DFT results

- BEt3 adsorbed on α-cristobalite SiO2(101) with 4.9 single silanols per nm², coverage 0.61 per nm², intact: ωB97M-V//r²SCAN+rVV10 (remark: the same calculation in r2SCAN+rVV10 missed its lab check) E_slab+ads − E_slab − E_ads,free -0.59 eV
- SiH₄ on Si(111) whose top Si atoms each carry one OH, coverage 0.87 per nm², intact: RPA@PBEsol//r²SCAN+rVV10 (remark: not checked against measurements; an idealized termination) E_slab+ads − E_slab − E_ads,free -0.14 eV
- W(NtBu)2(NMe2)2 adsorbed on fluorinated monoclinic HfO2(-111), with 18.3 F per nm², coverage 0.57 per nm², intact: HSE06-D3//r²SCAN+rVV10 (remark: not checked against measurements; the surface is metastable, as it has a lower form; a bond of the surface opens) E_slab+ads − E_slab − E_ads,free -1.60 eV